Computed values

Q: What does Boltzmann equation in PET-OMat, on a structure that the potential relaxed and DFT didn't give for trigonal Bi₃Ni₂TaO₉ (P3c1) (temperature: 300) (remark: without scattering by spins)?
A: The average phonon thermal conductivity at room temperature from Boltzmann transport with an ML potential is 1.69 W/mK, the MLIP-BTE lattice thermal conductivity κL in the best-conducting direction at room temperature is 2.00 W/mK, the lattice thermal conductivity along the least conductive direction at room temperature (BTE, machine-learned potential) is 1.54 W/mK, the κL,max/κL,min at room temperature (MLIP, BTE) is 1.30, the directionally averaged lattice thermal conductivity κL of the isotopically pure crystal at room temperature from the phonon BTE with an ML potential is 1.72 W/mK and the MLIP lattice thermal conductivity in the a direction at room temperature from the phonon BTE is 1.54 W/mK.

Task: estimate the r2SCAN, with independent particles result for Ti2O (P42/mnm) (gap: HSE06).
Answer: thickness for OD 3 at 193 nm 79 nm, Re(ñ) of the film at 193 nm 0.59 and thin-film extinction coefficient (k) at λ = 193 nm 1.48

Task: estimate the r2SCAN+rVV10 result for monoclinic Ga₃N₂O₂F₁₁ (P2₁/c).
Answer: bulk elastic modulus 53 GPa

Q: What does r²SCAN give for Re3Ni (Pm-3m)?
A: The magnetic moment is 0.00 Bohr magnetons per atom.

Q: What does Boltzmann equation in r2SCAN give for monoclinic La₂Si₂As₂P₃H (P2₁)?
A: The fractional contribution of intermode tunnelling to κph at room temperature from the phonon Boltzmann equation in r2SCAN is 4.40 %, the maximum-to-minimum directional phonon thermal conductivity ratio at room temperature from the r²SCAN functional is 2.7, the smallest principal value of the lattice thermal conductivity tensor at room temperature calculated with the r²SCAN functional is 2.37 W/mK, the r2SCAN average phonon linewidth-to-frequency ratio at room temperature is 0.9 % and the lattice thermal conductivity (κxx + κyy + κzz)/3 at room temperature (r2SCAN, BTE) is 4.27 W/mK.

Q: What does a learned potential, on a structure that the potential relaxed and DFT didn't give for Sc3C2Se (P63/mmc)?
A: The volume of the MLFF-optimized structure without DFT optimization is 14.85 Å3/atom, the energy of formation ΔEf from a machine-learned interatomic potential at the geometry optimized with that potential rather than DFT is -0.985 eV per atom and the MLIP energy above competing phases (MLIP-relaxed structure, no DFT relaxation) is 142 meV atom⁻¹.

Task: estimate the r²SCAN result for a (001)-oriented surface of tetragonal lead iron tantalate (I4mm).
Answer: surface energy 0.81 J m-2

Q: What does GGA-PBEsol give for a (133̄)-oriented surface of monoclinic CoNi₂Si₆ (C2/c) (spin-restricted)?
A: The surface energy is 1.65 J m-2.

Q: What does r2SCAN+rVV10 give for a (310)-oriented surface of cubic ordered Hg₀.₂₅Cd₀.₇₅Se (P4̄3m) (remark: perhaps lowered by a distortion)?
A: The surface energy is 0.47 J m-2.

Q: What does r2SCAN+rVV10 give for the (021) surface of PaTe5 (Cmcm)?
A: The surface energy is 0.23 J m-2.

Task: estimate the r2SCAN+rVV10 result for monoclinic Dy₆MgSc₂HfS₁₄ (P2/m) (remark: 4f levels left out).
Answer: calculated band-gap energy 0.00 eV

Q: What does r²SCAN give for a (213̄0)-oriented surface of hexagonal Na₂Ba₂O (P6₃/mmc)?
A: The surface energy is 0.28 J m-2.

Task: estimate the r²SCAN result for orthorhombic Lu₃Fe₂Si₃ (Cmcm).
Answer: calculated band-gap energy 0.00 eV

Task: estimate the r²SCAN result for rhombohedral Ti₆Be₂C₇ (R3̄m).
Answer: ρ(300 K) for 8 nm × 8 nm wire from r2SCAN 36.3 μΩ-cm

Q: What does r²SCAN give for tetragonal Ag₃In₈Ga (P422)?
A: The shear modulus G is 16 GPa and the elastic modulus (E) is 43 GPa.

Q: What does Boltzmann equation in PET-MAD, on a structure that the potential relaxed and DFT didn't give for orthorhombic PtGeS (Pca2₁) (temperature: 300, grain: 20)?
A: The average phonon thermal conductivity at room temperature from Boltzmann transport with an ML potential is 24.78 W/mK, the MLIP-BTE lattice thermal conductivity κL in the best-conducting direction at room temperature is 27.43 W/mK, the lattice thermal conductivity along the least conductive direction at room temperature (BTE, machine-learned potential) is 20.84 W/mK, the κL,max/κL,min at room temperature (MLIP, BTE) is 1.32, the directionally averaged lattice thermal conductivity κL of the isotopically pure crystal at room temperature from the phonon BTE with an ML potential is 25.73 W/mK and the avg. phonon linewidth/frequency (300 K, BTE, ML potential) is 0.30 %.

Q: What does r²SCAN give for a (101̄)-oriented surface of monoclinic Cu₃AlGeS₅ (P2₁) (remark: may be polar)?
A: The surface energy is 0.40 J m-2.

Task: estimate the r²SCAN result for a (001)-oriented surface of tetragonal ordered Mg₀.₈₇₅Zn₀.₁₂₅O (P4/mmm).
Answer: surface energy 0.97 J m-2

Q: What does r²SCAN give for tetragonal CrMnSi₄ (P4/mmm)?
A: The volume is 11.6 Å3/atom.

Q: What does the Bethe-Salpeter equation for an X-ray absorption spectrum (on r2SCAN's bands) give for tetragonal magnesium fluoride?
A: The X-ray absorption cross section at the first maximum of the fluorine K edge from the Bethe–Salpeter equation is 1.47 Mb.

Q: What does anisotropic Eliashberg theory in r2SCAN give for monoclinic Ba₄Pt₅Cd (C2/m)?
A: The Tc (anisotropic Eliashberg, r2SCAN) is 0.0 K.

Task: estimate the r²SCAN result for orthorhombic YIr (Cmcm).
Answer: root-mean-square Fermi speed ⟨v_F²⟩^(1/2) 3.86 10⁵ m/s, ħω_p,a 1.53 eV, plasma frequency for light polarized along b 1.69 eV and c-axis plasma energy ħω_p 2.70 eV

Task: estimate the r²SCAN result for a (100)-oriented surface of monoclinic SiTe₂O₈ (P2₁) (remark: perhaps lowered by a distortion).
Answer: surface energy 0.95 J m-2

Q: What does r²SCAN give for cubic calcium scandium germanate (Ia3̄d)?
A: The bulk elastic modulus is 131 GPa.